Calculated properties

DFT (PBEsol) predicts that Ga3RhLa (I4mm) has a lowest zone-center optical phonon frequency (negative if imaginary) of 68.12 1/cm, a phonon-limited basal-plane resistivity at 300 K of 28.89 micro-ohm cm, a c-axis ρ_e-ph at 300 K of 52.25 micro-ohm cm, a λ_e-ph of 0.730 and an electron MFP at 300 K of 4.074 nm.